DFT results

Task: estimate the r²SCAN result for Y5Si3N9 (Cmce).
Answer: hole effective mass along a 0.69 m₀, mh* along b 1.4 m₀ and hole mass parallel to the c-axis 6.3 m₀

Q: What does r²SCAN+U give for NbMn3O8 (Cc)?
A: The mh* along b is 4.8 m₀, the m* of holes at 6° from the a-axis is 8.2 m₀ and the effective hole mass along a direction tilted 6° from the normal to the a–b plane is 31 m₀.

Q: What does r²SCAN+rVV10 give for Ga2Mn2Se5 (P-3m1)?
A: The hole effective mass in the ab plane is 0.49 m₀.

Q: What does r²SCAN+rVV10 give for InIBr2 (P-1)?
A: The hole effective mass along a direction 5° from [01−1] is 0.86 m₀, the hole effective mass along a direction 15° from [1−1−1] is 2.0 m₀ and the m* of holes at 17° from the a-axis is 5.8 m₀.

Task: estimate the r²SCAN result for mawsonite SnFe2Cu6S8.
Answer: hole effective mass in the ab plane 0.75 m₀ and hole mass parallel to the c-axis 1.5 m₀

Q: What does r²SCAN+rVV10 give for IrMgKCl6 (P-31c)?
A: The hole effective mass in the ab plane is 6.5 m₀ and the hole mass parallel to the c-axis is 14 m₀.

Q: What does r²SCAN+rVV10 give for C21H36O8 (P1)?
A: The effective mass of holes at 5° to the b-axis is 31 m₀.

Task: estimate the r²SCAN+rVV10 result for C17H16O4 (P1).
Answer: hole effective mass along a 1.9 m₀ and effective hole mass along a direction tilted 7° from the normal to the a–b plane 24 m₀

Task: estimate the r²SCAN result for Cr2AlScS6 (R3).
Answer: hole effective mass in the ab plane 3.0 m₀ and hole mass parallel to the c-axis 0.82 m₀

Q: What does r²SCAN give for AcScWO6 (P-31c)?
A: The hole effective mass in the ab plane is 1.4 m₀ and the hole mass parallel to the c-axis is 1.7 m₀.

Q: What does r²SCAN give for La2MnScS6 (P21/c)?
A: The mh* along b is 1.1 m₀, the m* of holes at 19° from the a-axis is 1.6 m₀ and the effective hole mass along a direction tilted 19° from the normal to the a–b plane is 2.8 m₀.

Q: What does r²SCAN+rVV10 give for CsCaIrCl6 (P312)?
A: The hole effective mass in the ab plane is 8.2 m₀ and the hole mass parallel to the c-axis is 20 m₀.

Q: What does r²SCAN+rVV10 give for NiH3IO6·6H2O (Pc)?
A: The hole effective mass along a is 17 m₀.

Task: estimate the r²SCAN+rVV10 result for Cd2Cs3Br2Cl5 (I4/mmm).
Answer: hole effective mass in the ab plane 1.9 m₀ and hole mass parallel to the c-axis 16 m₀

Q: What does r²SCAN give for CrPdLi4O6 (C2)?
A: The hole effective mass along a direction 14° from [10−1] is 4.1 m₀, the hole effective mass along a direction 14° from [101] is 6.5 m₀ and the mh* along b is 13 m₀.

Q: What does r²SCAN give for Nb2SeSBr2 (Imm2)?
A: The mh* along b is 4.2 m₀, the hole effective mass along a is 4.9 m₀ and the hole mass parallel to the c-axis is 9.3 m₀.

Task: estimate the r²SCAN+rVV10 result for RbBe2ScCl8 (R-3).
Answer: hole effective mass in the ab plane 4.0 m₀

Q: What does r²SCAN give for K2PtC6N6 (P-31m)?
A: The hole effective mass in the ab plane is 16 m₀ and the hole mass parallel to the c-axis is 2.8 m₀.

Q: What does r²SCAN+rVV10 give for C9H9BN6O3 (P63/m)?
A: The hole effective mass in the ab plane is 5.0 m₀ and the hole mass parallel to the c-axis is 2.6 m₀.

Task: estimate the r²SCAN result for Ac2PH2Cl (P-3m1).
Answer: hole effective mass in the ab plane 0.40 m₀ and hole mass parallel to the c-axis 13 m₀

Q: What does r²SCAN give for TaMgF6 (C2/m)?
A: The mh* along b is 12 m₀ and the hole band mass in a direction inclined at 11° to [001] is 14 m₀.

Task: estimate the r²SCAN+rVV10 result for Cd2SbP2I (C2/c).
Answer: hole effective mass along a direction 10° from [101] 0.62 m₀, hole effective mass along a direction 4° from [10−1] 1.1 m₀ and mh* along b 1.7 m₀

Q: What does r²SCAN give for titanite-type CaGe2O5 (C2/c)?
A: The effective hole mass along the ab-plane normal is 1.8 m₀, the hole effective mass along a is 4.1 m₀ and the mh* along b is 7.5 m₀.

Q: What does r²SCAN+rVV10 give for Bi2Ge3Te6 (R-3m)?
A: The hole effective mass in the ab plane is 0.16 m₀ and the hole mass parallel to the c-axis is 0.40 m₀.

Q: What does r²SCAN+rVV10 give for CsPuGeS4 (P-1)?
A: The hole effective mass mh* at 7° from the b* axis is 16 m₀.

Q: What does r²SCAN+rVV10 give for In2Se3 (I41/amd)?
A: The hole effective mass in the ab plane is 0.83 m₀ and the hole mass parallel to the c-axis is 28 m₀.

Task: estimate the r²SCAN+rVV10 result for PdSiTe3 (C2/m).
Answer: hole effective mass along a direction 16° from [101] 0.46 m₀, mh* along b 2.0 m₀ and hole effective mass along a direction 10° from [10−1] 2.1 m₀

Q: What does r²SCAN give for IrLi2K2O4 (C2/m)?
A: The mh* along b is 1.4 m₀, the hole effective mass along a is 2.5 m₀ and the effective hole mass along the ab-plane normal is 28 m₀.

Task: estimate the r²SCAN+rVV10 result for UGa2TlBr8 (P2/m).
Answer: mh* along b 1.1 m₀, m* of holes at 14° from the a-axis 1.3 m₀ and effective hole mass along a direction tilted 14° from the normal to the a–b plane 1.4 m₀

Q: What does r²SCAN+U+rVV10 give for SnMnNa2I6 (R3)?
A: The hole effective mass in the ab plane is 2.1 m₀ and the hole mass parallel to the c-axis is 2.6 m₀.

Task: estimate the r²SCAN result for Ag3PoF7 (Cm).
Answer: m* of holes at 9° from the a-axis 4.0 m₀, effective hole mass along a direction tilted 9° from the normal to the a–b plane 20 m₀ and mh* along b 45 m₀

Task: estimate the r²SCAN+rVV10 result for C7H13Cl2N3OPt (P-1).
Answer: hole effective mass along a direction 9° from [101] 4.9 m₀ and hole eff. mass (25° from bc-plane normal) 21 m₀